DFT results

Calculations on the Mg-Rh-Pt compound Mg5Rh4Pt (P4/mmm) with r²SCAN yield a width of the hyperbolic region of 0.00 eV and an average interband ε₂ between 800 and 2500 nm of 27. Calculations on ordered Sr0.5Ca0.5S (P4/nmm) with r2SCAN+rVV10 yield an electron band mass of 0.42 mₑ. Calculations on TlCeP2Se6 (P21/c) with r2SCAN+rVV10 yield a Tl 6s orbital occupancy per atom of 2.0, a barycentre of the filled part of the Tl 6s band referenced to the valence band edge Ev of -4.34 eV, a Tl 6p orbital occupancy per atom of 0.9, a Ce 5d orbital occupancy per atom of 1.7, a Ce 4f orbital occupancy per atom of 1.2 and a barycentre of the filled part of the Ce 4f band referenced to the valence band edge Ev of -0.15 eV. With r²SCAN, we obtain for LaNiRhGaP (P4/nmm) a density of states at the Fermi level of 0.78 per eV per atom. Calculations on Cs4Rb2ZnCoO5 (Cm) with HSE06 yield a calculated Eg^dir of 2.66 eV. With r2SCAN+U+rVV10, we obtain for the rubidium thallium iron chloride RbTlFeCl5 (C2/c) a distance between the nearest iron and chlorine atoms of 2.19 angstrom, a distance between the nearest thallium and chlorine atoms of 2.79 angstrom and a distance between the nearest rubidium and chlorine atoms of 3.16 angstrom. With r2SCAN+rVV10 shifted to the HSE06 gap, we obtain for KAlH4P4O14 (P-1) a direct absorption onset at α = 1 μm⁻¹ of 8.71 eV, a calculated optical absorption onset relative to Eg of 0.89 eV, a direct absorption onset at α = 10 μm⁻¹ of 9.71 eV, an absorption coefficient at 589 nm from direct transitions of 0.00 per μm and a maximum theoretical PV efficiency for a 0.5-micrometer-thick absorber (direct absorption only) of 0.0 %. Calculations on the barium manganese oxide BaMn3O6 (C2/m) with r2SCAN+U yield a normalized volume derivative of the magnetic moment, (V/M)(dM/dV) of 0.38 and a K of 131 GPa. With r²SCAN, we obtain for the Li-Co-Ga compound LiCoGa5 (P4/mmm) a ΔHf of -0.20 eV per atom. With r²SCAN, we obtain for the gadolinium tungsten oxide Gd2W4O15 (P-1) a C24 of -1.7 GPa, a C25 of 2.1 GPa, a C26 of 7.0 GPa, a C34 of 5.8 GPa, a C35 of -0.1 GPa and a C36 of -4.2 GPa. With r2SCAN+rVV10, we obtain for Cs2La2HfSe6 (C2/m) a La NQCC (absolute value) of 26.1 MHz, a highest NQR transition frequency for La of 5.60 MHz, a Hf-site Vzz of 1.80 ×10²¹ V/m², a η of the EFG at Hf of 0.84, a Hf NQCC (absolute value) of 147 MHz and a highest NQR transition frequency for Hf of 29.0 MHz. With r²SCAN, we obtain for the Hf-Nb-Mn-Al compound Hf2NbMn8Al (P3m1) a mean atomic volume of 14.9 Å3/atom. With r2SCAN+U, we obtain for MnFe3(PO4)4 (Pmn21) a total magnetic moment per atom of 0.04 μ_B/atom. Calculations on Li2USnCl8 (P-1) with r2SCAN+U yield a mean Bader effective charge QB of Li of 0.90 e, a mean Bader effective charge QB of U of 2.44 e, a mean Bader effective charge QB of Sn of 1.38 e and a mean Bader effective charge QB of Cl of -0.70 e. Calculations on the hafnium zirconium titanium phosphide HfZrTi2P2 (I4mm) with r²SCAN yield a P 3p orbital occupancy per atom of 3.8 and an occupied P 3p band center relative to the Fermi level of -4.46 eV. Calculations on Sr2ScSbO6 (P21/c) with r²SCAN yield a C46 of -0.3 GPa. Calculations on the barium chromium americium oxide Ba2CrAmO6 (Fm-3m) with r2SCAN+U yield an energy above hull (E_hull) of 24 meV atom⁻¹, a calculated density of 7.82 g/cm^3 and a ΔEf with SOC of -2.953 eV per atom. Calculations on antiperovskite Fe3SnN (Pm-3m) with r²SCAN yield a normalized volume derivative of the magnetic moment, (V/M)(dM/dV) of 1.22 and a K of 144 GPa. Calculations on Cs6Po2O (P-3m1) with r2SCAN+rVV10 yield an E(VB) − E(VB−1) of 0.00 eV. With r²SCAN, we obtain for cuspidine (Ca4Si2O7F2) an electron band mass of 0.54 mₑ. Calculations on SrC18 (P-62m) with r2SCAN+rVV10 yield a density of states at the Fermi level of 0.12 per eV per atom. With r2SCAN+U shifted to the HSE06 gap, we obtain for the cesium actinium tungsten oxide CsAcW2O7 (P4/mmm) a n(E ⊥ c) at 589 nm of 2.35 and a RI at 589 nm (along c) of 2.24. With r2SCAN+rVV10, we obtain for YMgBi2 (P4/nmm) a magnetisation μ0M of 0.055 T and a Fermi-level spin polarization of 40 %. Calculations on the Zr-Ni-Ag compound ZrNi4Ag (F-43m) with r²SCAN yield an optical absorption per unit volume of a small spherical particle in water between 400 and 700 nm of 16 μm²/μm³ and an optical absorption per unit volume of a small spherical particle in water between 700 and 1350 nm of 3.5 μm²/μm³.